According to LAK, TaMoCo2 (Cmmm) has an average volume per atom of 13.9 Å³/atom.